gaseous ZrCl3(NC4H8), name: trichloro(pyrrolidino)zirconium
functional: ωB97X-D3(BJ)
largest chlorine–zirconium–nitrogen bond angle: 108 deg

gaseous ZrCl3(NEt2)⁻, doublet, anion of: trichloro(diethylamido)zirconium
functional: ωB97X-D3(BJ)
largest chlorine–zirconium–nitrogen bond angle: 126 deg